r2SCAN predicts that the Mg-Ag-Al compound MgAg₆Al (P-6m2) has an interband ε2 (3 eV) of 3.9 and an interband ε2 (5 eV) of 3.9.
r²SCAN+U gives the calcium nickel oxide Ca₂Ni₂O₅ (Pbam) a site moments (Ni) of 1.11 μB.
r2SCAN predicts that the Mg-Pd-Sn compound MgPd₉Sn₂ (P4/mmm) (remark: metallic, and in good metals electrons carry most of the heat) has a bulk over shear modulus of 3.31, a longitudinal sound speed of 4.55 km/s, a transverse sound speed of 2.11 km/s, a mean sound speed of 2.38 km/s, a Debye temperature of 282 K and a minimum lattice thermal conductivity of 0.78 W/(m K).
r²SCAN+rVV10 gives the potassium cerium copper chloride KCeCuCl₆ (C2/c) a states at the Fermi level per eV per atom of its element (Ce 5d) of 0.041, a states at the Fermi level per eV per atom of its element (Ce 4f) of 4.91, a states at the Fermi level per eV per atom of its element (Cu 3d) of 2.99 and a states at the Fermi level per eV per atom of its element (Cl 3p) of 0.27.
r²SCAN+rVV10 predicts that the potassium tin selenide K₃SnSe₃ (P2₁/c) has a mean electron mass of 1.30 electron masses.
r2SCAN predicts that the yttrium nickel tin germanide Y₄Ni₂SnGe₄ (C2/m) has a mean Bader charge (Y) of 1.61 e, a mean Bader charge (Ni) of -0.58 e, a mean Bader charge (Sn) of -0.81 e and a mean Bader charge (Ge) of -1.12 e.
r²SCAN+U gives the mercury iron plutonium oxide HgFePuO₆ (P-31c) an energy above hull of 191 meV/atom and a density of 8.29 g/cm³.
r2SCAN predicts that the Mg-Ag-In compound MgAg₄In₂ (P6₃/mmc) has a nearest neighbours (Mg–Ag) of 2.71 Å, a nearest neighbours (Ag–In) of 2.72 Å and a nearest neighbours (Ag–Ag) of 2.80 Å.